Formula, Case, Method, Remark, Isotropic component of the ¹⁷O hyperfine tensor [MHz], ¹⁷O HFC tensor principal value of least magnitude [MHz], Intermediate-magnitude ¹⁷O A-tensor principal component [MHz], Oxygen-17 principal hyperfine parameter A of largest magnitude [MHz]
am-InGaZnO₄, "O atom (neighbours Ga at 1.88 Å (which has 3 O), Ga at 1.90 Å (4 O), Ga at 1.98 Å (5 O), In at 2.63 Å (6 O); 3.23 Å from the defect) at an O vacancy (charge +1; the missing O was bonded to 1 Ga and 3 Zn; nearest metals Ga at 1.6 Å, Zn at 2.0 Å, Zn at 2.7 Å, Zn at 2.8 Å and Ga at 3.6 Å)", HSE06 on r2SCAN geometries, not checked against measurements; a learned potential made the glass; this form is never the stable one in HSE06, -21.3, -9.3, -9.8, -44.9